Calculated properties

YTe2I2, freestanding sheet by r²SCAN+SOC -> electron affinity 4.51 eV